Simulation summary

bare Ru(0001), surface Ru atom (bonded to H and 9 Ru, and to C and B of the adsorbate; 0.1 Å above the adsorbate-free surface's top heavy atom; one of 3 alike) beside intact adsorbed BMe3, coverage 0.99 per nm² by r2SCAN on r2SCAN+rVV10 geometries → Bader charge of Ru (ground state) 0.05 e, Bader charge of Ru (with the core hole, counting its charge) -0.23 e